Calculated properties

Compound	Case	Theory	Remark	Gallium 2p3/2 core-electron binding energy shift (ΔCEBE) from the same level in the substrate [eV]	Ga 2p3/2 XPS shift due to initial-state effects, measured from the substrate's own peak [eV]	Final-state contribution to the Ga 2p3/2 core-level shift relative to the substrate peak [eV]
clean β-Ga₂O₃(010) surface	surface Ga atom (bonded to 3 O, and to I of the adsorbate; 0.1 Å below the adsorbate-free surface's top heavy atom; one of 2 alike) beside reacted SiH2I2 (split into SiH2 (on O) and 2 × I (on Ga)), θ = 0.73 nm⁻²	r2SCAN ΔSCF on r2SCAN+rVV10 geometries	its lab check passed, but had no case like this; the surface is metastable, as it has a lower form; other products may be lower	0.43	0.74	-0.31
bare GaN(10-10)	surface Ga atom (bonded to H and 3 N; 0.1 Å above the adsorbate-free surface's top heavy atom; one of 2 alike) beside reacted Si2H6 (split into H4Si2 (on N) and 2 × H (on Ga)), coverage 1.01 per nm²	r2SCAN ΔSCF on r2SCAN+rVV10 geometries	its lab check passed, but had no case like this; other products may be lower	0.36	0.21	0.15